Simulation summary

Within GW (G₀W₀@PBEsol), Zn3S2Se in P3m1 (+2.4% biaxial strain in the (11-20) plane) is found to have a calculated direct gap Eg,dir of 1.945 eV.

Ti2Mo5CrN8 in P3m1 (+2% biaxial strain in the (0001) plane) was studied in PET-OMat-S (machine-learned potential), where its volume per atom equals 10.1 Å³/atom.

Within DFT (PBEsol), double perovskite Cs2KInF6 (remark: doubtful: the k-points may have missed a band edge, or a crossing of bands) is found to have a hole effective mass (harmonic mean over directions) of 2.520 m₀.

A freestanding sheet of GaSe was studied in DFT (r2SCAN), where its EA equals 3.58 eV.

Within DFT (PBEsol), Sn2GePb5 in #156 (uniaxial strain ε = +1.5% along [0001]) is found to have an avg. transverse strain εT of -0.570 %.

Hf2N in #136 (-1% equibiaxial strain in (001)) was studied in DFT (PBEsol), where its a-axis lattice constant equals 5.235 Å, its lattice parameter c equals 3.239 Å, its density equals 13.88 g/cm3, its mean nearest-neighbor separation equals 2.185 Å, its minimum first-shell coordination distance d_min of Hf equals 2.185 Å and its maximum first-shell bond length around hafnium equals 2.219 Å.

Within PET-MAD-S 1.6 (machine-learned potential), BaPd2PGe in #99 is found to have a C44 of 49.88 GPa.

WZ InP was studied in GFN1-xTB (tight binding), where its wavenumber of the lowest-lying optical phonon at the Brillouin zone centre (negative if imaginary) equals 46.27 cm-1.

Within SevenNet-l3i5 (machine-learned potential), InS in Fm-3m (on the lattice of InSe) is found to have a Hill shear modulus of 13.52 GPa, a Young's modulus (Voigt–Reuss–Hill average) of 34.65 GPa, a C11 of 38.21 GPa, a C12 of 20.47 GPa, a C44 of 17.95 GPa and a νH of 0.281.

Within DFT (PBEsol), ordered Al0.5In1.5O3 in #8 is found to have a density of 6.385 g/cm3, a mean nearest-neighbor separation of 1.994 Å, an a-axis lattice constant of 11.74 Å, a unit cell dimension b of 3.198 Å, a lattice parameter c of 6.680 Å and a β (conventional cell) of 104.2 °.

Within DFT (r2SCAN), a freestanding sheet of Bi2STe2 is found to have a calculated Eg of 1.42 eV.

YScAuGa in #216 was studied in DFT (PBEsol), where its density equals 8.045 g/cm3, its mean nearest-neighbor separation equals 2.994 Å, its a-axis lattice constant equals 6.915 Å and its mean distance between the yttrium site and the 8 closest atoms equals 2.994 Å.

Within DFT (LDA), WS2 in #194 ((0001) in-plane biaxial strain of +1.6%, no out-of-plane cell relaxation) is found to have a calculated direct gap Eg,dir of 1.606 eV. In the lab, unstrained WS2 (P63/mmc) shows a smallest direct gap of 1.98 eV (300 K, A exciton transition energy, exciton binding not added).

Ge5Si in #44 (+0.75% equibiaxial strain in (001)) was studied in DFT (r2SCAN) (remark: doubtful), where its electron effective mass m* equals 0.13 m₀.

Within DFT (PBEsol), Mn2ZnAl in P4/mmm (+2.25% shear strain between [110] and [001]) is found to have a density of states within about 0.2 eV of the Fermi energy of 0.691 states/eV per atom, a Fermi velocity averaged over the Fermi surface of 3.742 10⁵ m/s, a spin polarization near the Fermi level of -46.40 %, a maximum local spin moment of 2.447 μB, an elastic strain energy of 2.571 meV per atom and a shear stress component of 2.876 GPa.

Mg3Zn3S5Se in #156 was studied in PET-OMat-S (machine-learned potential) (remark: without LO-TO splitting), where its top zone-centre optical mode equals 384 cm-1.